Calculated properties

Task: estimate the TM result for ordered Mg0.8Cd0.2Te (space group R3m).
Answer: hole mass (harmonic mean over directions) 0.413 m_e